Simulation summary

polar orthorhombic (Pca21) Hf0.5Zr0.5O2 with Ca on 3.12% of the cation sites and compensating vacancies on 1.56% of the O sites, (111) film at -1% biaxial strain, one quasi-random Zr16Hf15CaO63 cell, lowest unconstrained path found for polarization reversal in 32 formula units
functional: r2SCAN+rVV10
remark: not checked against measurements
switching barrier: 40.9 meV per formula unit

calcium-doped ZrO2 in the polar Pca2_1 phase, Ca on 6.25% of cation sites with compensating V_O on 3.12% of O sites, all stresses relaxed to zero, one SQS model Zr30Ca2O62, homogeneous (not domain-wall) switching with polar and spacer layers swapped
functional: r2SCAN+rVV10
remark: not checked against measurements; the polar phase is strongly distorted; includes an atom's hop to another site
switching barrier: 30.3 meV per formula unit
energy of the reversed state relative to the start, with the dopants left in place: 15.6 meV per formula unit
spontaneous polarization (half the charge switched along c): 38.7 μC/cm²

polar orthorhombic (Pca21) ZrO2 with Al on 6.25% of the cation sites and compensating vacancies on 1.56% of the O sites, (111) film at -1% biaxial strain, one quasi-random Zr30Al2O63 cell, uniform polarization reversal with oxygen crossing the cation planes, through Pbcm
functional: LDA
remark: not checked against measurements; the polar phase is strongly distorted
switching barrier: 117.0 meV per formula unit
energy of the reversed state relative to the start, with the dopants left in place: 12.1 meV per formula unit
spontaneous polarization (half the charge switched along c): 73.2 μC/cm²

Hf0.25Zr0.75O2:Ce (Pca2₁, Ce on 3.12% of cation sites), stress-free, one Zr24Hf7CeO64 SQS, homogeneous ferroelectric reversal, oxygen shifting across the cation planes via the Pbcm phase
functional: LDA
remark: not checked against measurements
switching barrier: 137.6 meV per formula unit
energy of the reversed state relative to the start, with the dopants left in place: -0.2 meV per formula unit
spontaneous polarization (half the charge switched along c): 67.2 μC/cm²